Computed values

Task: estimate the HSE06 result for silicon-site gallium next to silicon-site gallium in zinc-blende Si₀.₅Ge₀.₅ (an ordered alloy, charge -1, spin 1/2, about C2v symmetry, nucleus: Si with 4 Ge at 2.40 Å, 9.92 Å from the atom with the most spin, mean of 2 alike) (remark: the cell is far too small for this state; the isotropic part lacks core polarization).
Answer: principal ²⁹Si hyperfine value (smallest in size) 1.34 MHz, principal ²⁹Si hyperfine value (middle in size) 1.46 MHz and principal ²⁹Si hyperfine value (largest in size) -4.27 MHz

Q: What does HSE06 give for silicon-site rhenium in 4H-silicon carbide (P6₃mc) (4H polytype, charge +1, spin 1, on the quasi-cubic site of Si, about C3v symmetry, nucleus: Si with 4 C at 1.88 to 1.90 Å, 3.16 Å from the atom with the most spin, mean of 9 alike) (remark: the isotropic part lacks core polarization)?
A: The principal ²⁹Si hyperfine value (smallest in size) is -22.2 MHz, the principal ²⁹Si hyperfine value (middle in size) is -22.3 MHz and the principal ²⁹Si hyperfine value (largest in size) is -28.8 MHz.

Q: What does HSE06 give for substitutional sulfur next to substitutional gold in silicon (charge 0, spin 1/2, about Cs symmetry, nucleus: Si with 3 Si at 2.32 to 2.36 Å and 1 Au at 2.38 Å, 2.38 Å from the atom with the most spin, mean of 2 alike) (remark: the isotropic part lacks core polarization)?
A: The principal ²⁹Si hyperfine value (smallest in size) is -94.4 MHz, the principal ²⁹Si hyperfine value (middle in size) is -95.9 MHz and the principal ²⁹Si hyperfine value (largest in size) is -160 MHz.

Task: estimate the HSE06 result for silicon-site phosphorus next to silicon-site boron in zircon-type hafnium silicate (charge -1, spin 1/2, about C1 symmetry, nucleus: Si with 4 O at 1.62 to 1.63 Å, 5.49 Å from the atom with the most spin) (remark: this charge is never the stable one; the isotropic part lacks core polarization).
Answer: principal ²⁹Si hyperfine value (smallest in size) -1.46 MHz, principal ²⁹Si hyperfine value (middle in size) -1.55 MHz and principal ²⁹Si hyperfine value (largest in size) -2.13 MHz

Task: estimate the HSE06 result for an aluminum vacancy defect next to aluminum-site silicon in aluminum nitride (charge +1, spin 3/2, about C1 symmetry, nucleus: Si with 4 N at 1.70 to 1.79 Å, part of the defect, 5.02 Å from the atom with the most spin) (remark: the ground state is unsure; the isotropic part lacks core polarization).
Answer: principal ²⁹Si hyperfine value (smallest in size) 2.20 MHz, principal ²⁹Si hyperfine value (middle in size) 2.68 MHz and principal ²⁹Si hyperfine value (largest in size) 2.71 MHz

Q: What does HSE06 give for lithium at an interstitial site next to silicon-site carbon in low quartz (silica) (charge 0, spin 1/2, about C1 symmetry, nucleus: Si with 4 O at 1.61 to 1.64 Å, 2.66 Å from the atom with the most spin) (remark: the isotropic part lacks core polarization)?
A: The principal ²⁹Si hyperfine value (smallest in size) is -9.96 MHz, the principal ²⁹Si hyperfine value (middle in size) is -10.2 MHz and the principal ²⁹Si hyperfine value (largest in size) is -15.7 MHz.